compound; symmetry; system; functional; remark; ΔE_f [eV]
salt of tartar (K₂CO₃); P2₁/c; neutral missing carbon atom (VC), pure-element reservoirs, 24-atom supercell; HSE06; doubtful: it includes the strain energy of another functional's geometry; 6.98
Pt₄S₃Se₄Te; Cm; neutral platinum-on-sulfur antisite (PtS) (site 3 of 3), pure-element reservoirs, 24-atom supercell; optB88-vdW; doubtful: it includes the strain energy of another functional's geometry; 1.40
SrMgPt₂Zn; I4̄m2; neutral zinc-on-platinum antisite (ZnPt), pure-element reservoirs, 25-atom supercell; HSE06; doubtful: it includes the strain energy of another functional's geometry; 1.59
Mg₄Pt₂GaSi; P6̄m2; neutral platinum-on-gallium antisite (PtGa), pure-element reservoirs, 32-atom supercell; MACE-MPA-0 (machine-learned potential); -; 0.58
Ti₂SbTe₂; R3̄m; neutral missing tellurium atom (VTe), pure-element reservoirs, 35-atom supercell; r²SCAN+D3(BJ)+SOC; doubtful: it includes the strain energy of another functional's geometry; 2.83
CsZnInCl₆; P312; neutral fluorine interstitial defect (Fᵢ), pure-element reservoirs, 27-atom supercell; PBEsol; -; -1.00
SnGeSe4; P-42c; neutral Ge vacancy, 24-atom cell, from the pure elements; PBEsol; -; 1.33
SrCaHf₂O₆; Imm2; neutral missing oxygen atom (VO) (site 1 of 3), pure-element reservoirs, 30-atom supercell; SevenNet-0 (machine-learned potential); -; 7.74